Computed values

formula & theory & result \\
\hline
NV⁻ in 3C-SiC with side Sn and back Sn+Sn at (+2, +2, −1)% strain & PBE spin-spin tensor & zero-field splitting D 1426 MHz \\
NV⁻ center in diamond with Si at the back site under (−1.4, +0.4, +1)% strain & PBE (216 sites) & zero-field splitting D 2236 MHz; rhombic splitting E 27.4 MHz; contact coupling a of ¹³C at C1 137 MHz \\